formula & space group & system & functional & result \\
\hline
Cs3Hf6Zr4C5O10 & Cmcm & (001) surface, slab: large & RPBE & RPBE E$_{ad}$(CO) -0.21 eV \\
Au$_{21}$Ag$_{12}$Pt$_2$Pd & P$\bar{1}$ & - & RPBE & RPBE E$_{ad}$(CO) -1.31 eV; RPBE E$_{ad}$(COOH) -0.57 eV; CO adsorption energy minus COOH adsorption energy using the RPBE functional -0.75 eV \\